Calculated properties

We ran DD-PBE0 on HSE06 geometries on the Li_Ga–As_N complex in alpha-gallium mononitride (-1 charge state, S = 1/2, near-C3v symmetry) and found that its N↑ − N↓ summed over all As atoms is 0.45 electrons, its N↑ − N↓ summed over all Ga atoms is 0.10 electrons, its N↑ − N↓ summed over all Li atoms is 0.04 electrons and its N↑ − N↓ summed over all N atoms is 0.41 electrons.

When the S_As–Ga_As complex in zincblende gallium monoarsenide in F-43m (defect charge +1, total spin 1, approximate point group Cs) is calculated with PBEsol on HSE06 geometries (remark: the ground state is unsure), the N↑ − N↓ summed over all As atoms is 0.94 electrons, the N↑ − N↓ summed over all Ga atoms is 1.06 electrons and the N↑ − N↓ summed over all S atoms is 0.01 electrons.